Calculated properties

## reaction Ru(Me-amd)2(CO)2(g) → Ru(s) + 2 C2H4(g) + 4 HCN(g) + 2 CO(g) + 3 H2(g), Me-amd: N,N'-dimethylacetamidinate
rev-vdW-DF2 results
remark: this method missed its lab check, putting depositions too far uphill
ΔE_elec of reaction: 9.91 eV
reaction free energy at 200 °C with each gas at 1 bar: 1.81 eV
reaction free energy at 300 °C with each gas at 1 bar: 0.38 eV
reaction free energy at 400 °C with each gas at 1 bar: -1.04 eV